With TPSS, we obtain for Ti₂MoSi₂ (P4/mbm) a density of states within about 0.2 eV of the Fermi level of 0.414 states/eV per atom. Calculations on Pd5Ni4 (Immm) with DFT (r2SCAN) yield a net magnetic moment of 0.58 μB/atom. Calculations on Fe₃Co₄Pd₃ (P3m1) with DFT-PBEsol yield a formation energy of 0.14 eV/atom. Calculations on As₄GeS₈ (F4̄3m) with DFT (r2SCAN) yield a computed smallest direct gap of 1.632 eV.